Simulation summary

Formula & System & Theory & Remark & Site-averaged Zn 2p XPS binding energy shift from the mean peak position inside the amorphous In3GaZn2O8 (initial-state approximation) [eV] & Minimum Zn 2p binding-energy shift in the initial-state approximation, referenced to the mean line inside the amorphous In3GaZn2O8 layer [eV] & Maximum initial-state Zn 2p core-level shift relative to the mean line inside the amorphous In3GaZn2O8 [eV] \\
\hline
Al2O3 on In3GaZn2O8 (both amorphous) & model's 18 Zn atoms bonded to four O in the amorphous In3GaZn2O8 in a stack & PBEsol on HSE06 geometries & atoms' shifts narrowly missed their lab check; one small model of the interface & 0.03 & -0.39 & 0.36 \\